Simulation summary

1. ZnGaInO₄ [P2/m], cobalt interstitial migration, with its cations ordered, path: the lowest for long-range travel along one line, charge +2: r2SCAN (remark: a rival form or path lies close; the supercell may bias an open shell's anisotropy; not checked against measurements) lowest principal value of the elastic dipole difference, saddle point minus orientation-averaged ground state (positive = expansive) -5.2 eV, ΔP2 (ΔP1 ≤ ΔP2 ≤ ΔP3), principal values of the saddle-point elastic dipole minus the orientation-averaged ground-state dipole, positive = expansive -0.7 eV, ΔP_max, largest principal elastic dipole of the transition state after subtracting the orientation-averaged ground-state dipole (positive for dilatation of the crystal) 4.8 eV
2. amorphous SiO₂ with 4.1 OH/nm², RuO4 adsorbed on a full inhibitor layer of pivalic acid (bound by tBuCOOH + OH* → C5H9O2* + H2O; 2.8 per nm²), less one molecule per cell,, A = 1.45 nm² per cell: rev-vdW-DF2//r2SCAN+rVV10 (remark: not checked against measurements; one patch of a glass that a learned potential made; the slab has a lower form) adsorption energy for molecular (undissociated) adsorption, negative if favorable -0.46 eV